DFT results

Crystal	Space group	Functional	Result	measured
SrMo2O4(AsO4)2	P21/c, #14	r2SCAN	elastic modulus c11 195 GPa; elastic modulus c12 34.7 GPa; elastic modulus c13 41.1 GPa; elastic modulus c22 76.5 GPa; elastic modulus c23 33.8 GPa; elastic modulus c33 95.9 GPa	-
BaTi4Se8	R-3m, #166	r²SCAN+rVV10	Ba 5p orbital occupancy per atom 6.0; occupied Ba 5p band centre relative to E_F -13.99 eV; Ti 3d orbital occupancy per atom 2.7; occupied Ti 3d band centre relative to E_F -3.04 eV; Se 4p orbital occupancy per atom 4.7; occupied Se 4p band centre relative to E_F -3.41 eV	-
SrLaPt	P4/mmm	r2SCAN	real part of the dielectric function at 633 nm -7.2; ε″(633 nm) 15	-
K6Na14MgTl18	Pm-3	r2SCAN	shear elastic modulus 14.3 GPa; elastic modulus 34.2 GPa; Poisson's ratio 0.20; crystal density 5.93 g/cm3; bulk modulus of elasticity 19.0 GPa; universal anisotropy index (5G_V/G_R + K_V/K_R − 6) 0.01	-
C12H8Cl6O2	P-1	r²SCAN+rVV10	theoretical E_gap 3.49 eV	-
Na2Ni2PaS4	C2/m, #12	r2SCAN	density of states effective mass for electrons 3.4 m_0; conduction band effective density of states N_c at 300 K 1.6e+20 cm^-3; energy distance to the next-lowest conduction band with the same spin orientation 0.36 eV; effective hole mass 2.8 m_0; density of states effective mass of holes 7.6 m_0; N_V (300 K) 5.3e+20 cm^-3	-
HfCo4Al8	I4/mmm, #139	r2SCAN	real part of the dielectric function at 633 nm -0.23; ε″(633 nm) 12	-
C10H6CaN4O4	I41/amd	HSE06	theoretical E_gap 4.62 eV	-
ordered SnTe0.25S0.75	Pmn21, #31	r²SCAN+rVV10	formation energy -0.37 eV per atom	-
Y6AgGa5	Cmmm, #65	r2SCAN	energy width ΔE of the hyperbolic window 0.00 eV; average imaginary part of the interband relative permittivity (800–2500 nm) 25	-
KV2Br6	C2/m	HSE06	theoretical direct gap E_g^dir 1.13 eV	-
AuRhF6	R-3, #148	r2SCAN	formation energy -1.43 eV per atom	-
C11H9N5OS	P-1, #2	r²SCAN+rVV10 shifted to the HSE06 gap	RI at 589 nm (vibration direction 16° from a) 1.67; refractive index (589 nm, 35° from c) 1.91; real part of the refractive index at 589 nm with the electric field 11° off the b axis 2.06	-
Co2NiGa2	Cmcm, #63	r2SCAN	elastic modulus c11 226 GPa; elastic modulus c12 154 GPa; elastic modulus c13 161 GPa; elastic modulus c22 295 GPa; elastic modulus c23 71.4 GPa; elastic modulus c33 306 GPa	-
LiSrGdTe3	Cmcm, #63	r²SCAN+rVV10	electron band mass 0.53 m_0	-
Ra2FePuO6	Fm-3m, #225	r²SCAN+U	nearest-neighbour Fe–O distance 2.06 Å; nearest-neighbour Pu–O distance 2.16 Å; nearest-neighbour Ra–O distance 2.98 Å	-
hexagonal perovskite Ba5Nb4O15	-	HSE06	theoretical E_gap 4.15 eV	band gap = 3.85 eV (layered perovskite)
HfTiSn	P63/mmc, #194	r2SCAN	abs(C_Q) for Ti 33.3 MHz; frequency of the uppermost Ti NQR line 7.14 MHz; electric field gradient V_zz at Sn 6.14 ×10²¹ V/m²; EFG asymmetry (Sn) 0.00	-
InMoOF2	P4/mmm, #123	r²SCAN+U	nearest-neighbour Mo–O distance 2.05 Å; nearest-neighbour Mo–F distance 2.13 Å; nearest-neighbour In–F distance 2.96 Å	-
CsTlBe2F8	C2/m, #12	r²SCAN shifted to the HSE06 gap	direct absorption onset at α = 1 μm⁻¹ 5.48 eV; theoretical excess of the optical onset over the energy gap 0.12 eV; direct absorption onset at α = 10 μm⁻¹ 6.10 eV; direct absorption coefficient at 589 nm 0.00 per μm; ideal solar cell efficiency for a 0.5 μm thick absorber with direct absorption only 0.0 %	-
VNi	Pmma, #51	r2SCAN	λ_dip (reflectance) 660 nm; reflectivity at the dip 58 %	-
Ba2SrMg9	R-3m, #166	r2SCAN	R(450 nm) 66 %; R(550 nm) 64 %; R(633 nm) 66 %; R(650 nm) 67 %	-
LaCo6Zn6	Immm, #71	r2SCAN	bulk elastic modulus 117 GPa	-
Ba4Pd3ThO12	R-3m, #166	r2SCAN	volume per atom 15.2 Å^3/atom	-